First-principles data

The Clᵢ defect in orthorhombic zirconium oxide (Pca2₁) was studied in r2SCAN meta-GGA, where its shortest Cl–Zr bond length, q = -4 equals 2.42 Å.